According to DFT-r2SCAN, Ba2Ag3Au (Fmmm, No. 69) has an ε′(633 nm) of -6.8 and an imaginary permittivity ε″ at 633 nm of 12.